Computed values

TaHfC₂ (R3̄m), at the lattice parameters of TaNbC₂
functional: DFT (PBEsol)
mean nearest-neighbour distance: 2.211 Å
mean distance d_avg of the 6 nearest atoms from the Hf site: 2.248 Å